DFT results

Formula  Symmetry  Functional  Result
zinc aluminate spinel  -  QSGW with the vertex  band gap by QSGW with the vertex 8.07 eV; least direct gap by QSGW with the vertex 8.07 eV
Pd₅IrTe₄  #5  r2SCAN meta-GGA  calculated band gap 0.00 eV